Simulation summary

Crystal, Symmetry, Theory, Remark, Result
AsSbSc2, "R-3m, No. 166", r2SCAN, -, electronic density of states near the Fermi level (within about 0.2 eV) 0.151 states/eV per atom; mean Fermi speed 6.640 10⁵ m/s; isotropic shear modulus μ (Hill approximation) 48.49 GPa; modulus of elasticity (Hill average) 121.0 GPa; elastic stiffness constant C11 137.7 GPa; elastic stiffness constant C12 43.07 GPa
sodium lutetium oxide (NaLuO2), "I4_1/amd, No. 141", MACE-MPA-0 (machine-learned potential), -, formation energy -3.01 eV/atom
intermetallic Mn3AgAl4, "Pmmm, No. 47", PBEsol, -, ρ_calc 6.014 g/cm³; mean nearest-neighbour (NN) spacing 2.525 Å; a-axis lattice constant 2.913 Å; cell length b 4.247 Å; unit-cell parameter c 8.493 Å; mean Ag-site bond distance (CN = 14) 2.784 Å
Ce2Ni4InSi3, P-4m2, SevenNet-l3i5 (machine-learned potential), without LO-TO splitting, ω_max(Γ) 373 cm⁻¹
MoNb3Se2Te6, "P3m1, No. 156", LDA, -, electronic density of states near the Fermi level (within about 0.4 eV) 0.674 states/eV per atom
intermetallic La2AuCu, "Pmc2_1, No. 26", PBEsol, -, volume 25.2 Å3/atom
IrMn2Al3, P4/mmm, SevenNet-0 (machine-learned potential), -, isotropic shear modulus μ (Hill approximation) 29.26 GPa; modulus of elasticity (Hill average) 79.61 GPa; elastic stiffness constant C11 98.62 GPa; elastic stiffness constant C12 89.96 GPa; elastic stiffness constant C13 92.45 GPa; elastic stiffness constant C33 114.7 GPa
intermetallic Ce2AgAuSn2, "P3m1, No. 156", PBEsol, doubtful, electronic density of states near the Fermi level (within about 0.2 eV) 2.453 states/eV per atom